DFT results

At the DFT-PBE level, substitutional Ga on the Sn site (Ga_Sn) (site 2 of 2) in monoclinic HfSn3O8 (P2/m, no. 10) (site fraction 1/6) shows a lattice parameter a of 4.829 Å, a unit-cell edge length b of 3.208 Å, a cell length c of 9.647 Å, an average of the 6 shortest interatomic distances from the doping site of 2.028 Å and an atomic volume change ΔΩ/Ω_0 of -1.524 %.

At the DFT-PBE level, substitutional Ge on the Al site (Ge_Al) in wurtzite AlSb (doped with 5.56% germanium) shows a lattice parameter a of 4.405 Å, a cell length c of 7.230 Å, an average of the 4 shortest interatomic distances from the doping site of 2.759 Å and an atomic volume change ΔΩ/Ω_0 of 0.427 %.

According to PBE+D3(BJ), a (010)-oriented monoclinic Ga2S3 surface (9.8 Å thick) has an EA of 4.21 eV.

At the DFT (LDA) level, orthorhombic MoGeSi (Pmn21, no. 31) shows a D(E) averaged from about 0.4 eV below to about 0.4 eV above E_F of 0.132 states/eV per atom.

At the PBE+D3(BJ) level, a freestanding sheet of orthorhombic Mo2SSe3 (Pmn21, no. 31) (2 layers thick) shows an average nearest-neighbour interatomic distance of 2.464 Å, an out-of-plane distance between the outermost atoms of 9.726 Å and a mean interlayer distance of 6.323 Å.

At the MS2 level, Hf substituting for In (site 1 of 2) in InGaP2 (Cm) (16.7% Hf) (remark: doubtful) shows a total spin magnetic moment of the cell of 0.906 μ_B and a maximum spin magnetic moment on a single atom of 0.332 μ_B.

At the DFT-PBEsol level, a neutral Al-on-As antisite (Al_As) (next to 1 Al and 3 In) in orthorhombic InAlAs2 (Ima2, no. 46) (32 atoms per supercell) shows a maximum spin magnetic moment on a single atom of 0.000 μ_B.

At the DFT-PBE level, hexagonal ScTaInC (P-6m2, no. 187) shows a D(E) averaged from about 0.4 eV below to about 0.4 eV above E_F of 0.366 states/eV per atom.